Calculated properties

Calculations on a (130) slab of orthorhombic barium platinum nitride (Ba<sub>3</sub>PtN) (space group Cmcm, No. 63) with r2SCAN (remark: perhaps lowered by a distortion) yield a surface energy of 0.3 J m⁻².
With r2SCAN, we obtain for L12 Pt<sub>3</sub>Fe (space group Pm-3m, No. 221) a shear modulus of 96 GPa and a Young's modulus of 255 GPa.
With r2SCAN, we obtain for half-Heusler PtTiGe a crystal density of 9.97 g/cm3, a decomposition energy ΔE<sub>d</sub> (compound minus competing phases) of -232 meV atom⁻¹ and a cohesive energy E<sub>c</sub> of 5.72 eV/atom.
With r2SCAN, we obtain for MnP2 (space group Pnnm) a K<sub>0</sub> of 115 GPa.